DFT results

With DFT-r2SCAN, we obtain for Sc₂HfO₅ [Cmcm] a D_calc of 5.40 g/cc, a formation energy with respect to competing phases of 15 meV atom⁻¹ and an E_coh per atom of 7.40 eV atom⁻¹.
With DFT-r2SCAN, we obtain for Y₄SnN₃ [P6₃/mmc] a cell volume per atom of 18 A^3/atom.
With DFT-r2SCAN, we obtain for CuCd₂GaSeS₃ [Cm] a total magnetic moment per atom of 0.0 μB per atom.
Calculations on Sn₂Te₂Se [Pnma] with r2SCAN+rVV10 yield a cell volume per atom of 30 A^3/atom.